Calculations on a B–vacancy defect pair (BSi–VO) in disilicon dinitride oxide (Si₂N₂O) [Cmc2₁] (in the q = +1 charge state) with r2SCAN (remark: such values missed their lab check; the frozen core may make Si's shifts 10 to 20% too large) yield an initial-state shift in Si 2p core-electron binding energy (ΔCEBE) from its perfect-crystal value, for a single atom 3.4 Å from the defect center of 0.35 eV, an initial-state shift in Si 2p core-electron binding energy (ΔCEBE) from its perfect-crystal value, for a single atom 4.0 Å from the defect center of 0.85 eV, an initial-state shift in Si 2p core-electron binding energy (ΔCEBE) from its perfect-crystal value, for a single atom 4.1 Å from the defect center of 0.84 eV, an initial-state shift in Si 2p core-electron binding energy (ΔCEBE) from its perfect-crystal value, for a single atom 4.7 Å from the defect center of 0.83 eV and an initial-state shift in Si 2p core-electron binding energy (ΔCEBE) from its perfect-crystal value, for a single atom 4.8 Å from the defect center of 0.85 eV.
With DD-PBE0, we obtain for Cl at an interstitial site in amorphous In-Ga oxide (In:Ga = 1:2 at. ratio) (at a site where it rests at charge -1 as a chloride ion, with Cl bonded to Ga at 2.46 Å, Ga at 2.47 Å, In at 2.88 Å, Fermi level at the conduction band minimum, against ½Cl2) (remark: a learned potential made the glass; not checked against measurements; one site in one model; includes a lasting rearrangement of the glass) an E^f (q = -1) of -1.21 eV.
Calculations on an O atom (bonded to 3 In and 1 Zn; 3.77 Å from the defect) at interstitial H (charge -1; as H on metal; nearest metals In at 1.9 Å, In at 2.1 Å, In at 2.8 Å, In at 2.8 Å and Zn at 2.9 Å) in low-density amorphous InGaZnO₄ (4.75 g/cm³) with r2SCAN (remark: such values missed their lab check; a learned potential made the glass; the structure isn't a minimum in HSE06; usually not the lowest form at this charge) yield a ¹⁷O quadrupole coupling constant (C_Q) of 1.50 MHz and an asymmetry η_Q of the quadrupole coupling tensor of 0.18.
Calculations on a missing O atom at the (100) 180° domain wall of ferroelectric orthorhombic ZrO₂ (space group Pca2₁) (with the tetragonal pattern reversed and the polar layers in register, charge 0, defect at (0.25, 0.75, 0.25) of the non-polar parent's cell, 3-fold O site, one defect per 51 Å² of wall) with LDA on r²SCAN+rVV10 geometries (remark: not checked against measurements) yield a magnitude of the defect energy difference between the two domains of 0.001 eV.
With r²SCAN-D4//ωB97X-D3(BJ), we obtain for gaseous Zr(NMe2) (name: (dimethylamido)zirconium) (remark: not checked against measurements; not a one-electron transition, so may not be a spectrum's first strong band) a vertical detachment energy of the anion of 0.62 eV.
With ωB97X-D3(BJ), we obtain for gaseous ZrMe4⁺ (doublet, cation of: tetramethylzirconium) a zero-point energy E_ZP of 3.638 eV.
Calculations on GaMe3 adsorbed on amorphous HfO2 with 6.7 F per nm² (molecular adsorbate, areal density 0.84 nm⁻²) with ωB97M-V//r²SCAN+rVV10 (remark: not checked against measurements; one small patch, and a learned potential made the glass; the surface is metastable, as it has a lower form) yield a binding energy to the surface (negative if bound) of -1.27 eV.
Calculations on the gas-phase dissociation InMe2(StBu)⁻ → InMe2 + StBu⁻ with ωB97M-V//ωB97X-D3(BJ) (remark: not checked against measurements) yield a reaction energy for dissociation at 0 K of 1.75 eV.